DFT results

At the DFT-r2SCAN level, Nb6GaGe (Pm-3, cubic) shows an electrons per atom (filled shells, Nb 4d) of 4.3, a band centre from the Fermi level (filled shells, Nb 4d) of -1.90 eV, an electrons per atom (filled shells, Ga 4s) of 1.0, a band centre from the Fermi level (filled shells, Ga 4s) of -7.11 eV, an electrons per atom (filled shells, Ga 4p) of 2.3 and a band centre from the Fermi level (filled shells, Ga 4p) of -2.64 eV. According to DFT-r2SCAN, RbKIn2Pb2 (P4mm, tetragonal) has a volume of 36 Å³ per atom. According to DFT-r2SCAN, Ti8FeSi2 (Immm, orthorhombic) has a plasma frequency of 1.77 eV, a rms Fermi velocity of 1.53 ×10⁵ m/s, a resistivity times mean free path of 27.5 ×10⁻¹⁶ Ω m², a lowest plasma frequency of 1.35 eV, a highest plasma frequency of 2.00 eV and a resistivity times mean free path along best axis of 21.7 ×10⁻¹⁶ Ω m². At the DFT-r2SCAN level, La2Ni2Al (Cmmm, orthorhombic) shows a field gradient Vzz (La) of -6.31 ×10²¹ V/m², a field gradient's asymmetry (La) of 0.58, a quadrupole coupling size (La) of 31.5 MHz, a highest NQR line (La) of 6.51 MHz, a field gradient Vzz (Ni) of 6.01 ×10²¹ V/m² and a field gradient's asymmetry (Ni) of 0.73.